First-principles data

1. corundum (Al2O3), Ir substitutional on Al, charge q = 0, n_def = 1×10²⁰ cm⁻³: PBEsol (partly with r2SCAN force constants) + T-matrix and Boltzmann transport (remark: the same calculation in r2SCAN missed its lab check) mean rate of pure mass-difference scattering of phonons by defects at 2 THz 5.8 ns⁻¹, mean rate of pure mass-difference scattering of phonons by defects at 3 THz 120 ns⁻¹, mean rate of pure mass-difference scattering of phonons by defects at 4 THz 480 ns⁻¹, mean rate of pure mass-difference scattering of phonons by defects at 6 THz 73 ns⁻¹, mean rate of pure mass-difference scattering of phonons by defects at 8 THz 66 ns⁻¹, mean rate of pure mass-difference scattering of phonons by defects at 12 THz 39 ns⁻¹
2. wurtzite ZnO, Hf substitutional on Zn, +2 charge state, 1 × 10²⁰ defects per cm³, excluding phonon scattering by free carriers: PBEsol (partly with r2SCAN force constants) + T-matrix and Boltzmann transport (remark: the same calculation in r2SCAN missed its lab check on dopants that give free carriers; the change in the bonds probably reaches beyond the atoms calculated) mean rate of pure mass-difference scattering of phonons by defects at 1.5 THz 7.5 ns⁻¹, mean rate of pure mass-difference scattering of phonons by defects at 2 THz 64 ns⁻¹, mean rate of pure mass-difference scattering of phonons by defects at 3 THz 27 ns⁻¹, mean rate of pure mass-difference scattering of phonons by defects at 4 THz 22 ns⁻¹
3. beta-Si3N4 (space group P63/m), In on Si's site, charge -3, In relaxed off the site, like an interstitial beside a vacancy, no free-carrier scattering, 1e20 defects/cm³: PBEsol (partly with r2SCAN force constants) + T-matrix and Boltzmann transport (remark: the same calculation in r2SCAN missed its lab check on dopants that give free carriers; this method makes the pure crystal's conductivity far too high) mean rate of pure mass-difference scattering of phonons by defects at 2 THz 2.0 ns⁻¹, mean rate of pure mass-difference scattering of phonons by defects at 3 THz 18 ns⁻¹, mean rate of pure mass-difference scattering of phonons by defects at 4 THz 73 ns⁻¹, mean rate of pure mass-difference scattering of phonons by defects at 6 THz 160 ns⁻¹, mean rate of pure mass-difference scattering of phonons by defects at 8 THz 80 ns⁻¹, mean rate of pure mass-difference scattering of phonons by defects at 12 THz 61 ns⁻¹
4. monoclinic HfO2 (space group P21/c), W on Hf's site, charge +2, no free-carrier scattering, 1e20 defects/cm³: PBEsol (partly with r2SCAN force constants) + T-matrix and Boltzmann transport (remark: the same calculation in r2SCAN missed its lab check on dopants that give free carriers; the change in the bonds probably reaches beyond the atoms calculated; the host's anharmonic force constants fit less well than usual) mean rate of pure mass-difference scattering of phonons by defects at 1.5 THz 0.0013 ns⁻¹, mean rate of pure mass-difference scattering of phonons by defects at 2 THz 0.0051 ns⁻¹, mean rate of pure mass-difference scattering of phonons by defects at 3 THz 0.045 ns⁻¹, mean rate of pure mass-difference scattering of phonons by defects at 4 THz 0.13 ns⁻¹, mean rate of pure mass-difference scattering of phonons by defects at 6 THz 0.16 ns⁻¹, mean rate of pure mass-difference scattering of phonons by defects at 8 THz 0.032 ns⁻¹
5. zinc-blende GaP, Mo substitutional on Ga, defect charge +1, spin moment 2 μ_B, concentration 1·10²⁰ cm⁻³, neglecting scattering by free electrons and holes: HSE06 (partly with r2SCAN force constants) + T-matrix and Boltzmann transport (remark: the same calculation in r2SCAN missed its lab check on dopants that give free carriers; leaves out scattering by the defect's spin or reorientation; from a small supercell, whose images affect the defect strongly) mean rate of pure mass-difference scattering of phonons by defects at 0.5 THz 0.0013 ns⁻¹, mean rate of pure mass-difference scattering of phonons by defects at 1 THz 0.024 ns⁻¹, mean rate of pure mass-difference scattering of phonons by defects at 1.5 THz 0.17 ns⁻¹, mean rate of pure mass-difference scattering of phonons by defects at 2 THz 0.98 ns⁻¹, mean rate of pure mass-difference scattering of phonons by defects at 3 THz 14 ns⁻¹
6. 4H-SiC, Sc substitutional on Si, 1×10²⁰ cm⁻³ defects of charge -1 on quasi-cubic Si sites of the 4H lattice, ignoring scattering by free carriers: HSE06 (partly with r2SCAN force constants) + T-matrix and Boltzmann transport (remark: the same calculation in r2SCAN missed its lab check on dopants that give free carriers; from a small supercell, whose images affect the defect strongly) mean rate of pure mass-difference scattering of phonons by defects at 2 THz 0.027 ns⁻¹, mean rate of pure mass-difference scattering of phonons by defects at 3 THz 0.15 ns⁻¹, mean rate of pure mass-difference scattering of phonons by defects at 4 THz 0.56 ns⁻¹, mean rate of pure mass-difference scattering of phonons by defects at 6 THz 4.9 ns⁻¹, mean rate of pure mass-difference scattering of phonons by defects at 8 THz 40 ns⁻¹, mean rate of pure mass-difference scattering of phonons by defects at 12 THz 28 ns⁻¹
7. zinc-blende InAs, Si substitutional on In, +1 charge state, 1 × 10²⁰ defects per cm³, excluding phonon scattering by free carriers: r2SCAN + T-matrix and Boltzmann transport (remark: this method missed its lab check on dopants that give free carriers; the host's gap nearly or wholly closes in this functional) mean rate of pure mass-difference scattering of phonons by defects at 0.5 THz 0.034 ns⁻¹, mean rate of pure mass-difference scattering of phonons by defects at 1 THz 0.73 ns⁻¹, mean rate of pure mass-difference scattering of phonons by defects at 1.5 THz 7.5 ns⁻¹, mean rate of pure mass-difference scattering of phonons by defects at 2 THz 38 ns⁻¹
8. wurtzite GaN, Mn substitutional on Ga, charge q = 0, 2S = 4, n_def = 1×10²⁰ cm⁻³: r2SCAN + T-matrix and Boltzmann transport (remark: this method missed its lab check; leaves out scattering by the defect's spin or reorientation) mean rate of pure mass-difference scattering of phonons by defects at 1 THz 0.0020 ns⁻¹, mean rate of pure mass-difference scattering of phonons by defects at 1.5 THz 0.010 ns⁻¹, mean rate of pure mass-difference scattering of phonons by defects at 2 THz 0.034 ns⁻¹, mean rate of pure mass-difference scattering of phonons by defects at 3 THz 0.20 ns⁻¹, mean rate of pure mass-difference scattering of phonons by defects at 4 THz 0.96 ns⁻¹, mean rate of pure mass-difference scattering of phonons by defects at 6 THz 7.0 ns⁻¹
9. diamond cubic Si, substitutional S, +2 charge state, 1 × 10²⁰ defects per cm³, excluding phonon scattering by free carriers: r2SCAN + T-matrix and Boltzmann transport (remark: this method missed its lab check on dopants that give free carriers) mean rate of pure mass-difference scattering of phonons by defects at 1 THz 0.00053 ns⁻¹, mean rate of pure mass-difference scattering of phonons by defects at 1.5 THz 0.0029 ns⁻¹, mean rate of pure mass-difference scattering of phonons by defects at 2 THz 0.010 ns⁻¹, mean rate of pure mass-difference scattering of phonons by defects at 3 THz 0.088 ns⁻¹, mean rate of pure mass-difference scattering of phonons by defects at 4 THz 0.63 ns⁻¹, mean rate of pure mass-difference scattering of phonons by defects at 6 THz 1.0 ns⁻¹
10. zinc-blende AlP (space group F-43m), Ta on Al's site, neutral, 2 unpaired electrons, 1e20 defects/cm³: r2SCAN + T-matrix and Boltzmann transport (remark: this method missed its lab check; leaves out scattering by the defect's spin or reorientation) mean rate of pure mass-difference scattering of phonons by defects at 1 THz 1.6 ns⁻¹, mean rate of pure mass-difference scattering of phonons by defects at 1.5 THz 17 ns⁻¹, mean rate of pure mass-difference scattering of phonons by defects at 2 THz 240 ns⁻¹, mean rate of pure mass-difference scattering of phonons by defects at 3 THz 120 ns⁻¹, mean rate of pure mass-difference scattering of phonons by defects at 4 THz 68 ns⁻¹, mean rate of pure mass-difference scattering of phonons by defects at 6 THz 67 ns⁻¹
11. rock-salt MgO, Co substitutional on Mg, +1 charge state, 1 × 10²⁰ defects per cm³, excluding phonon scattering by free carriers: HSE06 (partly with r2SCAN force constants) + T-matrix and Boltzmann transport (remark: the same calculation in r2SCAN missed its lab check on dopants that give free carriers) mean rate of pure mass-difference scattering of phonons by defects at 2 THz 0.22 ns⁻¹, mean rate of pure mass-difference scattering of phonons by defects at 3 THz 1.5 ns⁻¹, mean rate of pure mass-difference scattering of phonons by defects at 4 THz 8.2 ns⁻¹, mean rate of pure mass-difference scattering of phonons by defects at 6 THz 150 ns⁻¹, mean rate of pure mass-difference scattering of phonons by defects at 8 THz 40 ns⁻¹, mean rate of pure mass-difference scattering of phonons by defects at 12 THz 18 ns⁻¹
12. c-BP, Sb substitutional on B, charge q = 0, n_def = 1×10²⁰ cm⁻³: PBEsol (partly with r2SCAN force constants) + T-matrix and Boltzmann transport (remark: the same calculation in r2SCAN missed its lab check; rough, as its electronic state depends on the k-points) mean rate of pure mass-difference scattering of phonons by defects at 1.5 THz 0.61 ns⁻¹, mean rate of pure mass-difference scattering of phonons by defects at 2 THz 2.4 ns⁻¹, mean rate of pure mass-difference scattering of phonons by defects at 3 THz 28 ns⁻¹, mean rate of pure mass-difference scattering of phonons by defects at 4 THz 400 ns⁻¹, mean rate of pure mass-difference scattering of phonons by defects at 6 THz 94 ns⁻¹, mean rate of pure mass-difference scattering of phonons by defects at 8 THz 70 ns⁻¹
13. bixbyite In2O3 (space group Ia-3), Co substitutional on In, In site with S6 symmetry, neutral charge state, defect concentration 1 × 10²⁰ cm⁻³: HSE06 (partly with r2SCAN force constants) + T-matrix and Boltzmann transport (remark: the same calculation in r2SCAN missed its lab check) mean rate of pure mass-difference scattering of phonons by defects at 0.5 THz 0.0034 ns⁻¹, mean rate of pure mass-difference scattering of phonons by defects at 1 THz 0.053 ns⁻¹, mean rate of pure mass-difference scattering of phonons by defects at 1.5 THz 0.27 ns⁻¹, mean rate of pure mass-difference scattering of phonons by defects at 2 THz 0.90 ns⁻¹, mean rate of pure mass-difference scattering of phonons by defects at 3 THz 9.0 ns⁻¹, mean rate of pure mass-difference scattering of phonons by defects at 4 THz 21 ns⁻¹
14. zinc-blende GaAs (space group F-43m), Sb substitutional on As, charge q = 0, n_def = 1×10²⁰ cm⁻³: r2SCAN + T-matrix and Boltzmann transport (remark: this method missed its lab check) mean rate of pure mass-difference scattering of phonons by defects at 0.5 THz 0.0051 ns⁻¹, mean rate of pure mass-difference scattering of phonons by defects at 1 THz 0.10 ns⁻¹, mean rate of pure mass-difference scattering of phonons by defects at 1.5 THz 0.95 ns⁻¹, mean rate of pure mass-difference scattering of phonons by defects at 2 THz 7.8 ns⁻¹, mean rate of pure mass-difference scattering of phonons by defects at 3 THz 5.3 ns⁻¹, mean rate of pure mass-difference scattering of phonons by defects at 4 THz 2.8 ns⁻¹
15. rhombohedral ZnInGaO4 (zinc indium gallium oxide) (space group R3m), Cr substitutional on Zn, ordered structure, charge state +2, 2 unpaired electrons, free-carrier scattering neglected, defect concentration 1 × 10²⁰ cm⁻³: PBEsol (partly with r2SCAN force constants) + T-matrix and Boltzmann transport (remark: the same calculation in r2SCAN missed its lab check on dopants that give free carriers; leaves out scattering by the defect's spin or reorientation; the real, disordered material conducts heat much less well) mean rate of pure mass-difference scattering of phonons by defects at 0.5 THz 0.00023 ns⁻¹, mean rate of pure mass-difference scattering of phonons by defects at 1 THz 0.0040 ns⁻¹, mean rate of pure mass-difference scattering of phonons by defects at 1.5 THz 0.022 ns⁻¹, mean rate of pure mass-difference scattering of phonons by defects at 2 THz 0.096 ns⁻¹, mean rate of pure mass-difference scattering of phonons by defects at 3 THz 1.6 ns⁻¹, mean rate of pure mass-difference scattering of phonons by defects at 4 THz 4.8 ns⁻¹
16. cubic C (space group Fd-3m), substitutional La, -1 charge state, 1 × 10²⁰ defects per cm³, excluding phonon scattering by free carriers: r2SCAN + T-matrix and Boltzmann transport (remark: this method missed its lab check on dopants that give free carriers) mean rate of pure mass-difference scattering of phonons by defects at 4 THz 10 ns⁻¹, mean rate of pure mass-difference scattering of phonons by defects at 6 THz 290 ns⁻¹, mean rate of pure mass-difference scattering of phonons by defects at 8 THz 620 ns⁻¹, mean rate of pure mass-difference scattering of phonons by defects at 12 THz 91 ns⁻¹, mean rate of pure mass-difference scattering of phonons by defects at 16 THz 57 ns⁻¹, mean rate of pure mass-difference scattering of phonons by defects at 24 THz 76 ns⁻¹
17. β-Ga2O3 (space group C2/m), Nb substitutional on Ga, octahedrally coordinated Ga site, q = +2, defect density 1e20 cm⁻³, without phonon-carrier scattering: r2SCAN + T-matrix and Boltzmann transport (remark: this method missed its lab check on dopants that give free carriers) mean rate of pure mass-difference scattering of phonons by defects at 1.5 THz 0.052 ns⁻¹, mean rate of pure mass-difference scattering of phonons by defects at 2 THz 0.21 ns⁻¹, mean rate of pure mass-difference scattering of phonons by defects at 3 THz 1.4 ns⁻¹, mean rate of pure mass-difference scattering of phonons by defects at 4 THz 8.2 ns⁻¹, mean rate of pure mass-difference scattering of phonons by defects at 6 THz 6.0 ns⁻¹
18. monoclinic ZrO2 (space group P21/c), Sn substitutional on Zr, charge q = 0, n_def = 1×10²⁰ cm⁻³: PBEsol (partly with r2SCAN force constants) + T-matrix and Boltzmann transport (remark: the same calculation in r2SCAN missed its lab check; the host's anharmonic force constants fit less well than usual) mean rate of pure mass-difference scattering of phonons by defects at 1.5 THz 0.053 ns⁻¹, mean rate of pure mass-difference scattering of phonons by defects at 2 THz 0.19 ns⁻¹, mean rate of pure mass-difference scattering of phonons by defects at 3 THz 1.8 ns⁻¹, mean rate of pure mass-difference scattering of phonons by defects at 4 THz 6.1 ns⁻¹, mean rate of pure mass-difference scattering of phonons by defects at 6 THz 6.6 ns⁻¹, mean rate of pure mass-difference scattering of phonons by defects at 8 THz 7.7 ns⁻¹
19. rutile SnO2, Ge substitutional on Sn, charge q = 0, n_def = 1×10²⁰ cm⁻³: PBEsol (partly with r2SCAN force constants) + T-matrix and Boltzmann transport (remark: the same calculation in r2SCAN missed its lab check) mean rate of pure mass-difference scattering of phonons by defects at 1.5 THz 0.14 ns⁻¹, mean rate of pure mass-difference scattering of phonons by defects at 2 THz 0.52 ns⁻¹, mean rate of pure mass-difference scattering of phonons by defects at 3 THz 4.6 ns⁻¹, mean rate of pure mass-difference scattering of phonons by defects at 4 THz 18 ns⁻¹, mean rate of pure mass-difference scattering of phonons by defects at 6 THz 18 ns⁻¹, mean rate of pure mass-difference scattering of phonons by defects at 8 THz 30 ns⁻¹
20. Ge-I, substitutional Ta, defect charge -1, spin moment 2 μ_B, concentration 1·10²⁰ cm⁻³, neglecting scattering by free electrons and holes: HSE06 (partly with r2SCAN force constants) + T-matrix and Boltzmann transport (remark: the same calculation in r2SCAN missed its lab check on dopants that give free carriers; leaves out scattering by the defect's spin or reorientation; from a small supercell, whose images affect the defect strongly) mean rate of pure mass-difference scattering of phonons by defects at 0.5 THz 0.025 ns⁻¹, mean rate of pure mass-difference scattering of phonons by defects at 1 THz 0.56 ns⁻¹, mean rate of pure mass-difference scattering of phonons by defects at 1.5 THz 6.8 ns⁻¹, mean rate of pure mass-difference scattering of phonons by defects at 2 THz 57 ns⁻¹, mean rate of pure mass-difference scattering of phonons by defects at 3 THz 21 ns⁻¹, mean rate of pure mass-difference scattering of phonons by defects at 4 THz 9.0 ns⁻¹
21. wurtzite AlN, Hf substitutional on Al, +1 charge state, 1 × 10²⁰ defects per cm³, excluding phonon scattering by free carriers: PBEsol (partly with r2SCAN force constants) + T-matrix and Boltzmann transport (remark: the same calculation in r2SCAN missed its lab check on dopants that give free carriers) mean rate of pure mass-difference scattering of phonons by defects at 2 THz 8.2 ns⁻¹, mean rate of pure mass-difference scattering of phonons by defects at 3 THz 160 ns⁻¹, mean rate of pure mass-difference scattering of phonons by defects at 4 THz 440 ns⁻¹, mean rate of pure mass-difference scattering of phonons by defects at 6 THz 74 ns⁻¹, mean rate of pure mass-difference scattering of phonons by defects at 8 THz 65 ns⁻¹, mean rate of pure mass-difference scattering of phonons by defects at 12 THz 72 ns⁻¹
22. α-BeO, Zn substitutional on Be, -2 charge state, 1 × 10²⁰ defects per cm³, excluding phonon scattering by free carriers: r2SCAN + T-matrix and Boltzmann transport (remark: this method missed its lab check on dopants that give free carriers) mean rate of pure mass-difference scattering of phonons by defects at 3 THz 3.2 ns⁻¹, mean rate of pure mass-difference scattering of phonons by defects at 4 THz 17 ns⁻¹, mean rate of pure mass-difference scattering of phonons by defects at 6 THz 360 ns⁻¹, mean rate of pure mass-difference scattering of phonons by defects at 8 THz 110 ns⁻¹, mean rate of pure mass-difference scattering of phonons by defects at 12 THz 52 ns⁻¹, mean rate of pure mass-difference scattering of phonons by defects at 16 THz 65 ns⁻¹
23. cubic AlSb (aluminum antimonide) (space group F-43m), B substitutional on Sb, -2 charge state, 1 × 10²⁰ defects per cm³, excluding phonon scattering by free carriers: HSE06 (partly with r2SCAN force constants) + T-matrix and Boltzmann transport (remark: the same calculation in r2SCAN missed its lab check on dopants that give free carriers) mean rate of pure mass-difference scattering of phonons by defects at 0.5 THz 0.049 ns⁻¹, mean rate of pure mass-difference scattering of phonons by defects at 1 THz 0.76 ns⁻¹, mean rate of pure mass-difference scattering of phonons by defects at 1.5 THz 4.2 ns⁻¹, mean rate of pure mass-difference scattering of phonons by defects at 2 THz 16 ns⁻¹, mean rate of pure mass-difference scattering of phonons by defects at 3 THz 72 ns⁻¹